Calculations on a neutral rhodium monovacancy (V_Rh) in Sr3Mg8Rh4 (space group Fm-3m) with r²SCAN yield a vacancy-induced change in total magnetic moment of 0.00 Bohr magnetons.
Calculations on a neutral gallium monovacancy (V_Ga) in Hf6IrGa2 (space group Cmcm) with r²SCAN yield a vacancy-induced change in total magnetic moment of 0.00 Bohr magnetons.
Calculations on a neutral selenium monovacancy (V_Se) in Y3InSe5 (space group P2/m) with r2SCAN+rVV10 yield a vacancy-induced change in total magnetic moment of 0.00 Bohr magnetons.
Calculations on a neutral cobalt monovacancy (V_Co) in Co2AlGe (space group Fm-3m) with r²SCAN yield a vacancy-induced change in total magnetic moment of -2.02 Bohr magnetons.
Calculations on a neutral O vacancy in CuSc3O6 (space group Ia-3) with r²SCAN yield a vacancy-induced change in total magnetic moment of 0.00 Bohr magnetons.
With r²SCAN, we obtain for a neutral oxygen monovacancy (V_O) in LiBiW2O8 (space group P2/c) a vacancy-induced change in total magnetic moment of 0.00 Bohr magnetons.
Calculations on a neutral nitrogen monovacancy (V_N) in Hf4TaN4 (space group I4/m) with r²SCAN yield a vacancy-induced change in total magnetic moment of 0.00 Bohr magnetons.
With r²SCAN, we obtain for a neutral gadolinium monovacancy (V_Gd) in Gd12Al12O35 (space group P1) a vacancy-induced change in total magnetic moment of 6 Bohr magnetons.